{"compound": "Ga₈AgCu₃V₂Zr₂", "space_group": "Fmm2", "method": "r2SCAN+D3(BJ)-ATM", "remark": "doubtful: it includes the strain energy of another functional's geometry", "energy of mixing from ZrVCu2Ga4 and ZrVAg2Ga4 in the P4mm structure [meV/atom]": 24.50}